Calculated properties

Q: What does GGA-PBE give for the (001) facet of nisbite (NiSb₂) (5.8 Å thick)?
A: The mean distance to the nearest neighbour is 2.473 Å, the distance between the film's outermost nuclei is 3.755 Å and the shortest distance between two atoms is 2.456 Å.

Task: estimate the GGA-PBE result for the (010) facet of monoclinic ZrO₂ (5.2 Å thick).
Answer: mean distance to the nearest neighbour 1.982 Å, distance between the film's outermost nuclei 4.152 Å and shortest distance between two atoms 1.937 Å

Task: estimate the GGA-PBE result for the (10-10) facet of α-Na₂MgPb (8.9 Å thick).
Answer: mean distance to the nearest neighbour 3.063 Å, distance between the film's outermost nuclei 7.484 Å and shortest distance between two atoms 2.898 Å

Task: estimate the GGA-PBE result for the (10-11) facet of epsilon-In₂S₃ (11.0 Å thick).
Answer: mean distance to the nearest neighbour 2.513 Å, distance between the film's outermost nuclei 10.58 Å and shortest distance between two atoms 2.441 Å

Q: What does PBE+D3(BJ) give for a two-dimensional crystal of BiSbSe₂Te (space group C2/m) (2L)?
A: The mean distance to the nearest neighbour is 2.879 Å, the height between the outermost atoms is 16.91 Å and the mean spacing of the layers is 9.648 Å.

Task: estimate the GGA-PBEsol result for the (110) surface of CoAg2Cu (space group P4mm) (3.8 Å film).
Answer: mean distance to the nearest neighbour 2.457 Å, distance between the film's outermost nuclei 2.121 Å and shortest distance between two atoms 2.303 Å

Task: estimate the GGA-PBEsol result for the (10-10) surface of SrCa2F6 (space group P-3m1) (6.8 Å film).
Answer: mean distance to the nearest neighbour 2.230 Å, distance between the film's outermost nuclei 5.744 Å and shortest distance between two atoms 2.082 Å

Q: What does DFT-LDA give for the (11-20) facet of hexagonal MoP (6.4 Å thick)?
A: The mean distance to the nearest neighbour is 2.377 Å, the distance between the film's outermost nuclei is 5.005 Å and the shortest distance between two atoms is 2.346 Å.

Task: estimate the GGA-PBEsol result for the (101) facet of AgO (space group P4₂/mmc) (11.1 Å thick).
Answer: mean distance to the nearest neighbour 2.065 Å, distance between the film's outermost nuclei 9.371 Å and shortest distance between two atoms 2.033 Å

Task: estimate the PBE+D3(BJ) result for a two-dimensional crystal of AgBiAsCl (space group R3m) (1L nanosheet).
Answer: mean distance to the nearest neighbour 2.676 Å, height between the outermost atoms 4.549 Å and lattice constant a 3.958 Å

Q: What does DFT-LDA give for the (10-10) facet of NiPt (space group R-3m) (5.4 Å thick)?
A: The mean distance to the nearest neighbour is 2.473 Å, the distance between the film's outermost nuclei is 4.539 Å and the shortest distance between two atoms is 2.403 Å.

Q: What does rev-vdW-DF2 give for a two-dimensional crystal of Sn₄SeS₃ (space group Pm) (1L nanosheet)?
A: The mean distance to the nearest neighbour is 2.648 Å, the height between the outermost atoms is 8.498 Å, the lattice constant a is 4.088 Å and the lattice constant b is 4.331 Å.

Task: estimate the GGA-PBEsol result for a (100) surface slab of Pd₂Ni₃ (~7 Å thick ({211} of the parent cubic lattice), outermost Pd replaced by Pt).
Answer: mean distance to the nearest neighbour 2.487 Å, height between the outermost atoms 6.331 Å and distance from a replaced site to the nearest atom of the rest of the film 2.501 Å

Q: What does GGA-PBE give for the (11-20) surface of YInP2 (space group R-3m) (4.0 Å film)?
A: The mean distance to the nearest neighbour is 2.584 Å, the distance between the film's outermost nuclei is 2.334 Å and the shortest distance between two atoms is 2.551 Å.

Task: estimate the GGA-PBEsol result for a (11-20) film of ThPb (about 9 Å thick, with In for the outermost Pb).
Answer: mean distance to the nearest neighbour 3.279 Å, height between the outermost atoms 6.632 Å and distance from a replaced site to the nearest atom of the rest of the film 3.316 Å

Task: estimate the GGA-PBE result for the (001) surface of Ta2C (space group Fd-3m) (6.6 Å film).
Answer: mean distance to the nearest neighbour 2.158 Å, distance between the film's outermost nuclei 4.756 Å and shortest distance between two atoms 2.120 Å

Task: estimate the GGA-PBEsol result for the (001) facet of fcc Ni (5.2 Å thick).
Answer: mean distance to the nearest neighbour 2.414 Å, distance between the film's outermost nuclei 3.365 Å and shortest distance between two atoms 2.414 Å

Q: What does GGA-PBE give for the (11-20) facet of wurtzite InN (space group P6₃mc) (9.0 Å thick)?
A: The mean distance to the nearest neighbour is 2.140 Å, the distance between the film's outermost nuclei is 7.258 Å and the shortest distance between two atoms is 2.084 Å.

Task: estimate the r2SCAN meta-GGA result for the (11-20) facet of HfMoN₂ (space group P-6m2) (5.9 Å thick).
Answer: mean distance to the nearest neighbour 2.089 Å, distance between the film's outermost nuclei 4.560 Å and shortest distance between two atoms 2.014 Å

Task: estimate the GGA-PBEsol result for the (11-20) surface of 2H-CuInO2 (space group P63/mmc) (6.6 Å film).
Answer: mean distance to the nearest neighbour 1.889 Å, distance between the film's outermost nuclei 5.006 Å and shortest distance between two atoms 1.811 Å

Task: estimate the GGA-PBEsol result for the (11-20) facet of VNbC₂ (space group P-6m2) (7.3 Å thick).
Answer: mean distance to the nearest neighbour 2.020 Å, distance between the film's outermost nuclei 5.941 Å and shortest distance between two atoms 1.916 Å

Task: estimate the GGA-PBE result for the (100) facet of MoOS (space group Cmmm) (13.8 Å thick).
Answer: mean distance to the nearest neighbour 2.083 Å, distance between the film's outermost nuclei 13.15 Å and shortest distance between two atoms 1.836 Å

Task: estimate the GGA-PBEsol result for a (100) surface slab of HfWNi₄ (~8 Å slab cut parallel to {001} of the tetragonal parent structure, with Pt occupying the outermost Ni sites).
Answer: mean distance to the nearest neighbour 2.558 Å, height between the outermost atoms 6.855 Å and distance from a replaced site to the nearest atom of the rest of the film 2.643 Å

Task: estimate the r2SCAN meta-GGA result for the (11-20) facet of CuPt-ordered In₂PAs (8.5 Å thick).
Answer: mean distance to the nearest neighbour 2.556 Å, distance between the film's outermost nuclei 7.074 Å and shortest distance between two atoms 2.522 Å